formula	system	functional	permanent dipole moment [D]
gaseous AlPhCl	name: chloro(phenyl)aluminium	ωB97M-V without VV10//ωB97X-D3(BJ)	2.25